First-principles data

Calculations on atomic F adsorbed on Si-terminated C54-TiSi2(111) precovered with 15.4 F per nm² (1.36 nm² cell) with rev-vdW-DF2 (remark: the surface itself rearranges; the layer rearranges into a lower form than its reference; an adsorbed state may be short-lived; the layer has a lower arrangement that the search missed; may include a further rebuilding of the surface) yield a closest F(ads)–Si(surf) contact of 1.68 Å and a closest F(ads)–Ti(surf) contact of 2.22 Å.
Calculations on F* on O-precovered, Si-terminated tetragonal WSi$_2$(112) (12.9 O/nm²) (1.24 nm² cell) with rev-vdW-DF2 (remark: the surface itself rearranges; may include a further rebuilding of the surface) yield a closest F(ads)–Si(surf) contact of 1.58 Å.